| Compound | Space group | Theory | Cell volume per atom [Å³ per atom] |
|---|---|---|---|
| rhombohedral CuGePSe | R3m | r²SCAN | 20.4 |
| tetragonal Hf2Si | I4/mcm | PBEsol | 18.2 |